compound; symmetry; case; method; remark; result
Np1 Si2; No. 15; Ca incorporated on the Np sublattice (Ca_Np), 1 in 8; LDA; -; "near-Fermi-level density of states (DOS, window half-width ≈ 0.4 eV) 1.772 states/eV per atom; spin polarisation near the Fermi level 9.37 %; total spin magnetic moment of the cell 3.767 μB; largest on-site spin moment 3.314 μB"
B8 Sc1 V3; No. 191; neutral vacant B site (Va_B) (site 1 of 2), 48-atom cell; r2SCAN+D3(BJ)-ATM; -; near-Fermi-level density of states (DOS, window half-width ≈ 0.4 eV) 0.294 states/eV per atom
UReB3; P63/mmc; -; SCAN+rVV10; -; near-Fermi-level density of states (DOS, window half-width ≈ 0.4 eV) 0.697 states/eV per atom
Cu1 Ga1 Sr2; No. 160; Na incorporated on the Sr sublattice (Na_Sr) (site 1 of 2), 1 in 14; r2SCAN+D3(BJ)-ATM; -; near-Fermi-level density of states (DOS, window half-width ≈ 0.4 eV) 0.726 states/eV per atom
γ-Nb5Si3; -; W incorporated on the Si sublattice (W_Si), 16.7% W; r2SCAN; -; near-Fermi-level density of states (DOS, window half-width ≈ 0.4 eV) 0.721 states/eV per atom
Gd4PdGa12; Im-3m; Si substituting for Ga (9-fold site), 1 in 24; PBEsol; -; "near-Fermi-level density of states (DOS, window half-width ≈ 0.4 eV) 0.397 states/eV per atom; largest on-site spin moment 6.955 μB"
As3 Ti4; No. 220; neutral Ti-on-As antisite (Ti_As), 28-atom cell; r2SCAN; -; near-Fermi-level density of states (DOS, window half-width ≈ 0.4 eV) 0.761 states/eV per atom
La2Au3AgAl4; P-4m2; neutral Au vacancy (5-fold site), 30-atom cell; PBEsol; -; near-Fermi-level density of states (DOS, window half-width ≈ 0.4 eV) 0.602 states/eV per atom
Rh2 Ru1 Ta1; No. 123; neutral Ru-on-Ta antisite (Ru_Ta), 32-atom cell; r2SCAN+SOC; -; near-Fermi-level density of states (DOS, window half-width ≈ 0.4 eV) 0.749 states/eV per atom
YRu6P4; P-6m2; -; MS0; -; near-Fermi-level density of states (DOS, window half-width ≈ 0.4 eV) 0.406 states/eV per atom
Mo2 Se8 Ta1 W1; No. 44; -; HSE06+D3(BJ); -; near-Fermi-level density of states (DOS, window half-width ≈ 0.4 eV) 0.183 states/eV per atom
Ge3 Hf1 P1 Rh6; No. 187; neutral Hf-on-Ge antisite (Hf_Ge), 33-atom cell; r2SCAN+D3(BJ)+SOC; -; near-Fermi-level density of states (DOS, window half-width ≈ 0.4 eV) 0.436 states/eV per atom
Fe1 Pt3 Si4 Y2; No. 21; Ga incorporated on the Si sublattice (Ga_Si) (site 1 of 3), 1 in 12; HSE06; doubtful: the average over energy may be far from the value at the Fermi level itself, and can even change the other way; near-Fermi-level density of states (DOS, window half-width ≈ 0.4 eV) 0.288 states/eV per atom
Ca2AgAl7; P4mm; Li substituting for Ag, 1 in 4; PBEsol; -; near-Fermi-level density of states (DOS, window half-width ≈ 0.4 eV) 0.264 states/eV per atom
beta-Nb2C; P-31m; -; r2SCAN; -; near-Fermi-level density of states (DOS, window half-width ≈ 0.4 eV) 0.455 states/eV per atom
Al1 Co2 Si2; No. 164; Na incorporated on the Si sublattice (Na_Si), 16.7% Na; TM; -; near-Fermi-level density of states (DOS, window half-width ≈ 0.4 eV) 0.577 states/eV per atom
MgTiNi4; F-43m; Cu substituting for Ni, 1 in 16; r2SCAN; -; near-Fermi-level density of states (DOS, window half-width ≈ 0.4 eV) 0.793 states/eV per atom
Ge4 Ir1 La2 Ni3; No. 99; neutral Ge-on-Ni antisite (Ge_Ni) (5-fold site), 30-atom cell; r2SCAN; -; near-Fermi-level density of states (DOS, window half-width ≈ 0.4 eV) 0.598 states/eV per atom
Fe1 Pt2 Ta1; No. 139; -; r2SCAN; -; "near-Fermi-level density of states (DOS, window half-width ≈ 0.4 eV) 0.469 states/eV per atom; spin polarisation near the Fermi level -46.84 %; largest on-site spin moment 2.904 μB"
Hf1 Se6 Sn1 Ta1; No. 156; Nb incorporated on the Ta sublattice (Nb_Ta), 1 in 4; BEEF-vdW; -; near-Fermi-level density of states (DOS, window half-width ≈ 0.4 eV) 0.265 states/eV per atom
Ba1 O3 Ru1; No. 186; -; SG4; -; near-Fermi-level density of states (DOS, window half-width ≈ 0.4 eV) 0.576 states/eV per atom
Al4 Co1 Rh2 Ru1; No. 12; -; PBEsol; -; near-Fermi-level density of states (DOS, window half-width ≈ 0.4 eV) 0.222 states/eV per atom
Cu1 Pd4; No. 69; -; LDA; -; near-Fermi-level density of states (DOS, window half-width ≈ 0.4 eV) 1.416 states/eV per atom
YRe4Si2; P42/mnm; -; BEEF-vdW; -; near-Fermi-level density of states (DOS, window half-width ≈ 0.4 eV) 0.483 states/eV per atom
Ge6Si3C; Cm; -; PBEsol; doubtful: it relaxed to a cell whose proportions differ from the given one's by over 8%; near-Fermi-level density of states (DOS, window half-width ≈ 0.4 eV) 0.075 states/eV per atom
Ca1 Ge1 Pt1; No. 157; -; PBEsol; -; near-Fermi-level density of states (DOS, window half-width ≈ 0.4 eV) 0.445 states/eV per atom
HfVPd3Te10; P1; neutral Te vacancy (site 5 of 10), 30-atom cell; LDA; -; "near-Fermi-level density of states (DOS, window half-width ≈ 0.4 eV) 0.528 states/eV per atom; spin polarisation near the Fermi level 10.05 %; total spin magnetic moment of the cell 1.128 μB; largest on-site spin moment 0.790 μB"
Co1 Mo5 Nb6; No. 12; neutral vacant Mo site (Vac_Mo) (site 2 of 3), 24-atom cell; r2SCAN-L; -; near-Fermi-level density of states (DOS, window half-width ≈ 0.4 eV) 0.778 states/eV per atom
Au2 Bi3 Cu4 Sn3; No. 156; neutral interstitial B atom (B_i), 36-atom cell; MS-B86bl; -; near-Fermi-level density of states (DOS, window half-width ≈ 0.4 eV) 0.374 states/eV per atom
NiAs-type AuSn; -; Be incorporated on the Au sublattice (Be_Au), 1 in 16; HSE06; -; near-Fermi-level density of states (DOS, window half-width ≈ 0.4 eV) 0.300 states/eV per atom
In1 Zr5; No. 189; Hf incorporated on the Zr sublattice (Hf_Zr) (next to 2 In and 10 Zr), 1 in 30; rev-vdW-DF2; -; near-Fermi-level density of states (DOS, window half-width ≈ 0.4 eV) 1.041 states/eV per atom
B4 U1 W1; No. 65; Sr incorporated on the U sublattice (Sr_U), 1 in 4; PBEsol; -; "near-Fermi-level density of states (DOS, window half-width ≈ 0.4 eV) 0.710 states/eV per atom; spin polarisation near the Fermi level 21.55 %"